AlRbTe2O8 (space group C2/m, no. 12) was studied in DD-r2SCANH with spin-orbit coupling, where its bandgap difference (lowest direct − fundamental, DD-r2SCANH) equals 0.17 eV.
NbInBa4O8 (space group Cmmm, no. 65) was studied in DD-r2SCANH with spin-orbit coupling, where its bandgap difference (lowest direct − fundamental, DD-r2SCANH) equals 0.14 eV.
Mg3Li4O5 (space group R-3m, no. 166) was studied in DD-r2SCANH, where its bandgap difference (lowest direct − fundamental, DD-r2SCANH) equals 0.00 eV.
Within DD-r2SCANH with spin-orbit coupling, BeLiRbF4 (space group P31c, no. 159) is found to have a bandgap difference (lowest direct − fundamental, DD-r2SCANH) of 0.00 eV.
K2BiScTe4 (space group R-3m) was studied in DD-r2SCANH with spin-orbit coupling, where its bandgap difference (lowest direct − fundamental, DD-r2SCANH) equals 0.00 eV.
Be2MgSe3 (space group Cmc21, no. 36) was studied in DD-r2SCANH with spin-orbit coupling, where its bandgap difference (lowest direct − fundamental, DD-r2SCANH) equals 0.00 eV.
Rb2KAlF6 (space group Fm-3m) was studied in DD-r2SCANH with spin-orbit coupling, where its bandgap difference (lowest direct − fundamental, DD-r2SCANH) equals 0.00 eV.
Within DD-r2SCANH with spin-orbit coupling, WCaO4 (space group I41/a, no. 88) is found to have a bandgap difference (lowest direct − fundamental, DD-r2SCANH) of 0.00 eV.
TiRaO3 (space group R3m, no. 160) was studied in DD-r2SCANH with spin-orbit coupling, where its bandgap difference (lowest direct − fundamental, DD-r2SCANH) equals 0.16 eV.
Within DD-r2SCANH with spin-orbit coupling, La3TlK2Se6 (space group C2/m, no. 12) is found to have a bandgap difference (lowest direct − fundamental, DD-r2SCANH) of 0.30 eV.
MgAl2Se4 (space group R-3m) was studied in DD-r2SCANH with spin-orbit coupling, where its bandgap difference (lowest direct − fundamental, DD-r2SCANH) equals 0.00 eV.
LaKSe2 (space group R-3m, no. 166) was studied in DD-r2SCANH with spin-orbit coupling, where its bandgap difference (lowest direct − fundamental, DD-r2SCANH) equals 0.43 eV.
PaRbF6 (space group Cmme, no. 67) was studied in DD-r2SCANH with spin-orbit coupling, where its bandgap difference (lowest direct − fundamental, DD-r2SCANH) equals 0.00 eV.
Within DD-r2SCANH with spin-orbit coupling, PbRb2F6 (space group Fm-3m, no. 225) is found to have a bandgap difference (lowest direct − fundamental, DD-r2SCANH) of 0.00 eV.
Mg2P2O7·3H2O (space group P1) was studied in DD-r2SCANH, where its bandgap difference (lowest direct − fundamental, DD-r2SCANH) equals 0.10 eV.
AuLi3C4 (space group R32, no. 155) was studied in DD-r2SCANH with spin-orbit coupling, where its bandgap difference (lowest direct − fundamental, DD-r2SCANH) equals 0.58 eV.